Simulation summary

Within optB88-vdW, HgGeCl6 (R-3) is found to have a harmonic mean of the directional hole effective masses of 1.631 m₀, a Voigt–Reuss–Hill shear modulus of 9.47 GPa, a Hill Young's modulus E_H of 26.00 GPa, a second-order elastic constant C11 of 47.64 GPa and a second-order elastic constant C12 of 27.25 GPa.
TaBaNO2 (P4mm) was studied in PBEsol, where its average electron effective mass equals 0.46 m₀.
Within HSE06, HgLaPO (P4/nmm) (remark: without LO-TO splitting) is found to have a highest phonon wavenumber at q = 0 (without LO–TO splitting) of 417 cm-1.
Within HSE06, NiTi3N (Cmcm) is found to have a computed band-gap energy of 0.00 eV.
Within BLYP, ZnLaPN (R3m) is found to have an atomic volume of 21.2 Å3/atom.
SnMoTa3P3 (Amm2) was studied in r²SCAN, where its ΔE_f equals -0.53 eV per atom.
ordered Sc0.2In0.6Al0.2N (R3m) was studied in SevenNet-l3i5 (machine-learned potential), where its atomic volume equals 14.7 Å3/atom.
Within r²SCAN, HfTlS2Cl (P21/m) (remark: doubtful) is found to have a harmonic mean of the directional hole effective masses of 1.147 m₀.